Calculated properties

LAK run on Co₉MoTa₂ (R3m, rhombohedral) (remark: doubtful: it includes the strain energy of another functional's geometry) finished: enthalpy of formation = 0.29 eV atom⁻¹